First-principles data

## Rb2MnHgCl6 (R-3), (11-20) surface, 10.9 Å film
r2SCAN+rVV10 results
remark: not the ground state
maximum spin magnetic moment on a single atom: 4.478 μB

## Ga2Te4Se (No. 12)
HSE06+D3(BJ) results
remark: doubtful: the cell and its end members may not have kept one structure
alloy formation enthalpy from the C2/m parent compounds Ga2Se5 and Ga2Te5: 62.56 meV per atom

## PbLi2GeSe4 (No. 121), (100) surface plane, 10.3 Å film
optPBE-vdW results
electron affinity: 4.42 eV

## Ir6Ti2B (No. 225), neutral vacant Ir site (Va_Ir), 36-atom cell
OFR2 results
electronic DOS in a window of about ±0.4 eV centered on the Fermi energy: 0.385 states/eV per atom

## cesium tribromide (CsBr3) (No. 166), (11-20) surface plane, 6.4 Å film
HSE06 results
calculated E_g^dir: 3.396 eV

## cesium dibromoiodide (CsIBr2) (No. 166), (11-20) surface plane, 9.6 Å film
HSE06 results
calculated electronic band gap: 2.83 eV

## ZrFeBr6 (No. 12), Cu incorporated on the Fe sublattice (Cu_Fe), 1 in 4
r2SCAN+rVV10 results
remark: doubtful: the moment doesn't fit the electron count, so bands are partly filled on this k-mesh
total magnetization of the cell: 4.449 μB
maximum spin magnetic moment on a single atom: 3.665 μB

## titanium disilicide (TiSi2) (No. 153), Ge incorporated on the Ti sublattice (Ge_Ti), 1 in 9
PET-OMAD-S (machine-learned potential) results
substitution energy: 3.77 eV

## Sr6Si2SO (No. 12)
LDA results
remark: doubtful: it includes the strain energy of another functional's geometry
ΔE_f: -1.26 eV/atom

## ZrTi2C3 (I4/mmm), (110) surface, 6.7 Å film
r2SCAN results
surface formation energy: 1.63 J m-2

## In5Sr (No. 65)
r2SCAN results
electronic DOS in a window of about ±0.2 eV centered on the Fermi energy: 0.364 states/eV per atom

## Pb2CGe (No. 160), (11-20) surface plane, 6.1 Å film
r2SCAN results
mean NN distance: 2.193 Å
z_max − z_min of the slab's atomic positions: 5.451 Å
smallest interatomic separation: 1.294 Å

## Rb2Po3 (No. 9), Cs incorporated on the Rb sublattice (Cs_Rb) (site 2 of 2), 1 in 12
vdW-DF results
calculated largest gap near E_F: 0.271 eV
calculated occupied-unoccupied gap: 0.271 eV

## TaCuSrS4 (No. 11)
r2SCAN results
volume per atom: 26.4 Å³/atom

## K4Rb8AsP3 (No. 44)
r2SCAN results
calculated electronic band gap: 0.36 eV

## CrMn4Ti3 (No. 229)
PBEsol+SOC results
remark: doubtful
electronic DOS in a window of about ±0.4 eV centered on the Fermi energy: 0.817 states/eV per atom
maximum spin magnetic moment on a single atom: 0.574 μB
magnitude of the largest atomic orbital magnetic moment: 0.008 μB